First-principles data

smithsonite (ZnCO3) (space group R-3c), -3% biaxial strain in the (11-20) plane
functional: DFT-HSE06
theoretical band gap: 5.80 eV

trigonal SrCdO2 (space group P3121, #152)
functional: PBEsol0+SOC
volume: 17.3 Å³/atom

Cs3KAu4 (space group Pm-3m)
functional: DFT-HSE06
theoretical smallest direct gap: 2.106 eV

Zn3CdO4 (space group Pmmm)
functional: DFT-PBEsol
density of states within about 0.2 eV of the Fermi level: 0.044 states/eV per atom
shear modulus (Hill average): 60.09 GPa
Young's modulus (Hill average): 161.6 GPa
Poisson's ratio (Hill average): 0.344
longitudinal speed of sound in a polycrystal: 5.878 km/s
transverse speed of sound in a polycrystal: 2.864 km/s

cubic Mn2CoGa (space group F-43m, #216), (111)-plane biaxial strain: +0.8%
functional: SevenNet-l3i5 (machine-learned potential)
volume: 12.6 Å³/atom

CsCl-type PdAl, (001)-plane biaxial strain: +1.2%
functional: HISS
remark: doubtful: the k-mesh, or the interpolation on it, may be too coarse
volume: 14.3 Å³/atom

rhombohedral ZnO (space group R3m, #160)
functional: DFT-r2SCAN
density: 5.723 g/cm³
mean distance to the nearest neighbour: 1.971 Å
lattice constant a: 3.231 Å
lattice constant c: 39.17 Å
mean distance from the O site to its 4 nearest neighbours: 1.972 Å
experimental value: ZnO (wurtzite, P63mc): density 5.7 g/cm³ (300 K)

rock-salt SrS, uniaxially strained by +0.8% along [111]
functional: mBEEF
energy relative to the unstrained cell: 0.299 meV/atom
uniaxial stress, positive in tension: 0.583 GPa